Hf2CS [R3m, no. 160] by DFT-PBEsol (remark: without LO-TO splitting) → maximum zone-center phonon frequency (no LO-TO splitting) 604 cm-1
Ta2Ge [I4/mmm, no. 139] by SOGGA (remark: without LO-TO splitting) → maximum zone-center phonon frequency (no LO-TO splitting) 200 cm-1
CaZnSn [P63mc, no. 186], under 1 GPa by DFT (LDA) (remark: without LO-TO splitting) → maximum zone-center phonon frequency (no LO-TO splitting) 238 cm-1
BaRu2Sn2 [I4/mmm] by hybrid DFT (HSE06) (remark: without LO-TO splitting) → maximum zone-center phonon frequency (no LO-TO splitting) 247 cm-1
SiC2N4 [Pn-3m, no. 224] by DFT (r2SCAN) (remark: without LO-TO splitting) → maximum zone-center phonon frequency (no LO-TO splitting) 2459 cm-1
LaZnPO [R-3m], -4.5% uniaxial strain along [11-20] by HSE03 (remark: without LO-TO splitting) → maximum zone-center phonon frequency (no LO-TO splitting) 417 cm-1
LaOs2Al2B [P4/mmm] by DFT-PBEsol (remark: without LO-TO splitting) → maximum zone-center phonon frequency (no LO-TO splitting) 626 cm-1
cubic perovskite BaMoO3 [Pm-3m], +2.4% biaxial strain in the (001) plane by PBEsol+U (remark: without LO-TO splitting) → maximum zone-center phonon frequency (no LO-TO splitting) 597 cm-1